crystal & case & theory & remark & result \\
\hline
a-SiO2 (4.1 F/nm²) & etch step (*O)2SiF2 + CF4(g) → (*O)SiF3 + *OCF3 (CF4 breaking the Si-O back bond; once the site has reacted with 1 HF), at the Si atom initially bonded to two F (1.56, 1.57 Å) and two O (1.60, 1.60 Å), 1.60 Å bond cleaved, 1.45 nm² surface cell & r²SCAN+rVV10 & one edge is a state of the slab's back; one patch of a glass that a learned potential made; one site of one small amorphous model; the surface is metastable, as it has a lower form & highest occupied level of the slab (before the step, relative to vacuum) -8.84 eV; lowest unoccupied level of the slab (before the step, relative to vacuum) -2.33 eV \\
hydroxylated α-Al2O3(0001) surface bearing 15.3 bridging OH per nm² & reaction O-ZrCl3* + H2O → O-ZrCl2(OH)* + HCl (co-reactant's ligand exchange; following O-H* + ZrCl4 → O-ZrCl3* + HCl; the grafted Zr is bonded to one O and two OH of the surface), A_cell = 1.37 nm² & r²SCAN+rVV10 & - & highest occupied level of the slab (before the step, relative to vacuum) -7.09 eV; lowest unoccupied level of the slab (before the step, relative to vacuum) -2.83 eV; highest occupied level of the slab (after the step, with any gaseous product gone, relative to vacuum) -6.64 eV; lowest unoccupied level of the slab (after the step, with any gaseous product gone, relative to vacuum) -1.97 eV \\